Simulation summary

monoclinic Cr<sub>2</sub>PaSe<sub>6</sub> in C2/m, No. 12 by r2SCAN+rVV10 → maximum ρλ over the transport axes 134 ×10⁻¹⁶ Ω m², spin polarization of the current 15 %
CaLa2Y4 in R-3m by r2SCAN meta-GGA → maximum ρλ over the transport axes 525 ×10⁻¹⁶ Ω m²
orthorhombic La<sub>5</sub>YIn<sub>6</sub> in Immm, No. 71 by r2SCAN meta-GGA → maximum ρλ over the transport axes 39.3 ×10⁻¹⁶ Ω m²
monoclinic Sc<sub>6</sub>AsP<sub>2</sub>Se<sub>3</sub> in C2/m, No. 12 by r2SCAN meta-GGA → maximum ρλ over the transport axes 29.1 ×10⁻¹⁶ Ω m²
Y8Ga3Se4S in R-3m by r2SCAN meta-GGA → maximum ρλ over the transport axes 55.1 ×10⁻¹⁶ Ω m²
trigonal Ba<sub>6</sub>Rh<sub>2</sub>Pt in P-31m, No. 162 by r2SCAN meta-GGA → maximum ρλ over the transport axes 50.9 ×10⁻¹⁶ Ω m², spin polarization of the current 0.0 %
orthorhombic NiI<sub>2</sub>F<sub>2</sub> in Cmmm, No. 65 by r2SCAN+U+rVV10 → maximum ρλ over the transport axes 32.0 ×10⁻¹⁶ Ω m², spin polarization of the current -6 %
rhombohedral Mg<sub>2</sub>Pd<sub>2</sub>Zn<sub>15</sub> in R-3m, No. 166 by r2SCAN meta-GGA → maximum ρλ over the transport axes 18.8 ×10⁻¹⁶ Ω m²